According to HSE, β-Li$_{3}$O$_{4}$Ta in C2/c has a min. O–1NN distance of 1.881 angstrom and a largest O–ligand distance in the first coordination shell of 2.234 angstrom. According to r2SCAN+D3(BJ), C$_{6}$H$_{4}$Br$_{2}$O$_{2}$Se in Pc has a min. O–1NN distance of 1.354 angstrom and a largest O–ligand distance in the first coordination shell of 1.445 angstrom. According to r2SCAN+D3(BJ), C$_{14}$H$_{14}$N$_{4}$O$_{4}$ in P-1 (at 1 GPa) (remark: doubtful: two programs disagree under rVV10) has a min. O–1NN distance of 1.045 angstrom and a (V − V$_{0}$)/V$_{0}$ of -5.891 %. According to HSE, FeOSe in P2$_{1}$/c has a min. O–1NN distance of 1.845 angstrom and a largest O–ligand distance in the first coordination shell of 2.142 angstrom. At the HSE level, fergusonite LuO$_{4}$Ta in C2/c shows a min. O–1NN distance of 1.861 angstrom and a largest O–ligand distance in the first coordination shell of 1.944 angstrom. At the r2SCAN+D3(BJ) level, C$_{6}$H$_{3}$Cl$_{2}$NO$_{2}$ in P2$_{1}$/m shows a min. O–1NN distance of 1.225 angstrom and a largest O–ligand distance in the first coordination shell of 1.225 angstrom. According to HSE06+D3, C$_{6}$H$_{7}$N$_{3}$OS in P2$_{1}$/c has a min. O–1NN distance of 1.250 angstrom and a largest O–ligand distance in the first coordination shell of 1.250 angstrom. According to r²SCAN, O$_{6}$Si$_{2}$Ti in C2 has a min. O–1NN distance of 1.617 angstrom and a largest O–ligand distance in the first coordination shell of 1.810 angstrom. According to r2SCAN+D3(BJ), C$_{6}$HF$_{5}$O in Cc has a min. O–1NN distance of 0.968 angstrom and a largest O–ligand distance in the first coordination shell of 0.975 angstrom. At the r²SCAN level, O$_{4}$PdTc in P2$_{1}$/c shows a min. O–1NN distance of 1.882 angstrom and a largest O–ligand distance in the first coordination shell of 2.108 angstrom. At the r2SCAN+rVV10 level, O$_{4}$Sn$_{3}$ in P2$_{1}$/c shows a min. O–1NN distance of 2.066 angstrom and a largest O–ligand distance in the first coordination shell of 2.115 angstrom. At the GGA-PBEsol level, AuO$_{6}$Sb$_{3}$ in P2/m shows a min. O–1NN distance of 1.996 angstrom and a largest O–ligand distance in the first coordination shell of 2.371 angstrom. At the GGA-PBEsol level, CuFeO$_{2}$ in C2/m shows a min. O–1NN distance of 1.815 angstrom and a largest O–ligand distance in the first coordination shell of 2.050 angstrom. At the GGA-PBEsol level, MoO$_{8}$WZr in Cm shows a min. O–1NN distance of 1.760 angstrom and a largest O–ligand distance in the first coordination shell of 1.819 angstrom. According to HSE, YScO4 in Cm has a min. O–1NN distance of 1.445 angstrom and a largest O–ligand distance in the first coordination shell of 2.279 angstrom. At the r²SCAN level, Sr2VGeO6 in Fm-3m (+2.25% shear strain between [001] and [110]) (remark: doubtful) shows a min. O–1NN distance of 1.874 angstrom and a largest O–ligand distance in the first coordination shell of 1.960 angstrom. At the HSE level, LiO$_{6}$RuY$_{2}$ in C2/m shows a min. O–1NN distance of 1.932 angstrom and a largest O–ligand distance in the first coordination shell of 2.251 angstrom. According to GGA-PBEsol, La$_{2}$NbO$_{8}$Ta in C2 has a min. O–1NN distance of 1.853 angstrom and a largest O–ligand distance in the first coordination shell of 1.935 angstrom. According to r2SCAN+D3(BJ), Cl$_{4}$KOOs in C2/m has a min. O–1NN distance of 1.853 angstrom and a largest O–ligand distance in the first coordination shell of 1.853 angstrom. At the HSE level, N-Nb$_{2}$O$_{5}$ shows a min. O–1NN distance of 1.735 angstrom and a largest O–ligand distance in the first coordination shell of 2.007 angstrom. At the HSE06+D3 level, C$_{4}$H$_{6}$N$_{6}$O$_{3}$ in C2/c shows a min. O–1NN distance of 0.992 angstrom and a largest O–ligand distance in the first coordination shell of 1.352 angstrom. At the r2SCAN+D3(BJ) level, F$_{5}$O$_{2}$Pd in P1 (at 0.5 GPa) (remark: doubtful: two programs disagree under rev-vdW-DF2) shows a min. O–1NN distance of 1.165 angstrom and a largest O–ligand distance in the first coordination shell of 1.165 angstrom. According to GGA-PBEsol, CrLiO$_{2}$ in C2/m has a min. O–1NN distance of 1.983 angstrom and a largest O–ligand distance in the first coordination shell of 2.119 angstrom. According to HSE06+D3, α-O (+2% axial strain along [010] at fixed cross-section) has a min. O–1NN distance of 1.210 angstrom and a largest O–ligand distance in the first coordination shell of 1.210 angstrom.